First-principles data

Crystal, Space group, Case, Method, Remark, Result
wurtzite AlN, "P6₃mc, No. 186", "As substituting for Al (As_Al), charge -1, spin 1/2, about Cs symmetry, nucleus: Al with 4 N at 1.89 to 1.90 Å, 2.81 Å from the atom with the most spin, mean of 2 alike", HSE06, this charge is never the stable one, quadrupole coupling eQVzz/h of ²⁷Al -1.68 MHz; field-gradient asymmetry η 0.88; net spin on the atom (in its Voronoi cell) 0.039 electrons; net p spin on the atom (in its PAW sphere) 0.003 electrons; net d spin on the atom (in its PAW sphere) 0.007 electrons
beta-Si3N4, P63/m, "vacancy of N next to a vacancy of Si, charge -3, on the N site with 3 Si at 1.73 Å", r2SCAN, such values missed their lab check; the frozen core may make Si's shifts 10 to 20% too large, initial-state Si 2p binding-energy shift from the perfect crystal (mean over 2 atoms 2.1 Å from the defect's centre) -0.96 eV; initial-state Si 2p binding-energy shift from the perfect crystal (mean over 2 atoms 3.0 Å from the defect's centre) -2.38 eV; initial-state Si 2p binding-energy shift from the perfect crystal (mean over 2 atoms 3.3 Å from the defect's centre) -2.21 eV; initial-state Si 2p binding-energy shift from the perfect crystal (mean over 2 atoms 3.6 Å from the defect's centre) -2.32 eV